r²SCAN gives the 193Ir Mössbauer resonance in CrIr12Rh3 (space group P4/mmm, no. 123) a mean IS (vs. metallic Ir) of 0.35 mm/s.
r²SCAN gives the 193Ir Mössbauer resonance in Ir5Zn (space group P4/mmm, no. 123) a mean IS (vs. metallic Ir) of -0.03 mm/s.
r²SCAN gives the 193Ir Mössbauer resonance in Ba2Ir3Sn4Zn (space group P-4m2, no. 115) a mean IS (vs. metallic Ir) of 0.02 mm/s.
r²SCAN gives the 193Ir Mössbauer spectrum of LaIr2GaSi (space group P4/nmm) a mean IS (vs. metallic Ir) of 0.63 mm/s.
r²SCAN gives the 193Ir Mössbauer spectrum of FeIr5 (space group Amm2) a mean IS (vs. metallic Ir) of 0.15 mm/s.
r²SCAN predicts that the 193Ir Mössbauer resonance in Ir5Nb2Ni (space group Amm2, no. 38) has a mean IS (vs. metallic Ir) of 0.75 mm/s.
r²SCAN gives the 193Ir Mössbauer spectrum of Ti2Ir3Pt3 (space group Pmmm) a mean IS (vs. metallic Ir) of 0.31 mm/s.
r2SCAN+rVV10 predicts that the 193Ir Mössbauer resonance in IrTe2 (iridium ditelluride) (space group C2, no. 5) has a mean IS (vs. metallic Ir) of -0.42 mm/s.
r²SCAN predicts that the 193Ir Mössbauer resonance in Ir3Sc5 (space group C2/m, no. 12) has a mean IS (vs. metallic Ir) of 2.41 mm/s.
r²SCAN predicts that the 193Ir Mössbauer resonance in Al9Ir3Sr2 (space group Cmcm, no. 63) has a mean IS (vs. metallic Ir) of 0.42 mm/s.
r²SCAN predicts that the 193Ir Mössbauer resonance in B2Ir5Mg2Ni (space group P4/mbm, no. 127) has a mean IS (vs. metallic Ir) of -0.18 mm/s.
r²SCAN predicts that the 193Ir Mössbauer resonance in Ir5Mo (space group Cmmm, no. 65) has a mean IS (vs. metallic Ir) of 0.35 mm/s.